DFT results

| Crystal | Case | Functional | Zr-N Wiberg bond order (bond to the leaving group) | Intrinsic atomic orbital charge on the central Zr [e] | Intrinsic atomic orbital charge on the leaving N [e] |
|---|---|---|---|---|---|
| second transition state in the aqueous cleavage of the Zr-N bond of Zr(OH)3-NHZr(OH)3 (a cluster model of the oxidised surface of a nitride of Zr) by H2O2 (keeping its O-O bond) | 3 further explicit waters, etchant at 1 mol/L, a path on which the metal first binds the new group; at this point: 2 H transfers | ωB97M-V/SMD//B3LYP-D4 | 0.38 | 1.72 | -0.97 |